First-principles data

According to scalar-relativistic r2SCAN, an isolated pair of neutral Pd and Xe atoms (lowest electronic state found) has a HOMO energy at 0.8 Å of -2.39 eV, a HOMO energy at 0.9 Å of -2.02 eV, a HOMO energy at 1 Å of -3.83 eV, a HOMO energy at 1.1 Å of -5.04 eV, a HOMO energy at 1.2 Å of -5.88 eV and a HOMO energy at 1.3 Å of -6.52 eV. According to scalar-relativistic r2SCAN, an isolated pair of neutral O and I atoms (lowest electronic state found) has a HOMO energy at 1.8 Å of -5.96 eV. According to scalar-relativistic r2SCAN, an isolated system of one neutral sodium atom and one neutral tin atom (lowest-energy electronic state found) has a HOMO energy at 1.2 Å of -4.14 eV, a HOMO energy at 1.3 Å of -4.11 eV, a HOMO energy at 1.4 Å of -4.08 eV, a HOMO energy at 1.5 Å of -4.06 eV, a HOMO energy at 1.6 Å of -4.06 eV and a HOMO energy at 1.8 Å of -4.10 eV. According to scalar-relativistic r2SCAN, an isolated system of one neutral carbon atom and one neutral lead atom (lowest-energy electronic state found) has a HOMO energy at 1.1 Å of -6.78 eV, a HOMO energy at 1.2 Å of -6.73 eV, a HOMO energy at 1.3 Å of -6.60 eV, a HOMO energy at 1.4 Å of -6.43 eV, a HOMO energy at 1.5 Å of -6.23 eV and a HOMO energy at 1.6 Å of -6.04 eV. At the scalar-relativistic r2SCAN level, an isolated system of one neutral bromine atom and one neutral tellurium atom (lowest-energy electronic state found) shows a HOMO energy at 1.3 Å of -3.53 eV, a HOMO energy at 1.4 Å of -3.65 eV, a HOMO energy at 1.5 Å of -3.79 eV, a HOMO energy at 1.6 Å of -3.95 eV, a HOMO energy at 1.8 Å of -4.33 eV and a HOMO energy at 2 Å of -4.72 eV. According to scalar-relativistic r2SCAN, an isolated system of one neutral molybdenum atom and one neutral barium atom (lowest-energy electronic state found) has a HOMO energy at 2.4 Å of -3.06 eV and a HOMO energy at 2.6 Å of -3.10 eV. According to scalar-relativistic r2SCAN, an isolated pair of neutral Ne and Zr atoms (lowest electronic state found) has a HOMO energy at 1.8 Å of -3.43 eV, a HOMO energy at 2 Å of -2.71 eV, a HOMO energy at 2.2 Å of -2.90 eV, a HOMO energy at 2.4 Å of -3.02 eV, a HOMO energy at 2.6 Å of -3.10 eV and a HOMO energy at 2.8 Å of -3.14 eV. According to scalar-relativistic r2SCAN, an isolated system of one neutral bromine atom and one neutral rhodium atom (lowest-energy electronic state found) has a HOMO energy at 0.3 Å of -5.03 eV, a HOMO energy at 0.45 Å of -5.91 eV, a HOMO energy at 0.5 Å of -6.73 eV, a HOMO energy at 0.6 Å of -5.91 eV, a HOMO energy at 0.7 Å of -6.18 eV and a HOMO energy at 0.8 Å of -6.41 eV. At the scalar-relativistic r2SCAN level, an isolated system of one neutral zinc atom and one neutral rhenium atom (lowest-energy electronic state found) shows a HOMO energy at 0.8 Å of -4.34 eV, a HOMO energy at 0.9 Å of -4.35 eV, a HOMO energy at 1 Å of -4.40 eV, a HOMO energy at 1.1 Å of -4.68 eV, a HOMO energy at 1.2 Å of -4.66 eV and a HOMO energy at 1.3 Å of -4.44 eV. According to scalar-relativistic r2SCAN, an isolated system of one neutral magnesium atom and one neutral lutetium atom (lowest-energy electronic state found) has a HOMO energy at 2 Å of -3.65 eV, a HOMO energy at 2.2 Å of -3.77 eV, a HOMO energy at 2.4 Å of -3.49 eV, a HOMO energy at 2.6 Å of -3.62 eV, a HOMO energy at 2.8 Å of -3.45 eV and a HOMO energy at 3 Å of -3.30 eV. At the scalar-relativistic r2SCAN level, an isolated pair of neutral Ne and Ru atoms (lowest electronic state found) shows a HOMO energy at 3 Å of -4.25 eV. According to scalar-relativistic r2SCAN, an isolated system of one neutral selenium atom and one neutral molybdenum atom (lowest-energy electronic state found) has a HOMO energy at 1.3 Å of -3.78 eV, a HOMO energy at 1.4 Å of -4.26 eV, a HOMO energy at 1.5 Å of -4.35 eV, a HOMO energy at 1.6 Å of -4.38 eV, a HOMO energy at 1.8 Å of -3.73 eV and a HOMO energy at 2 Å of -4.10 eV.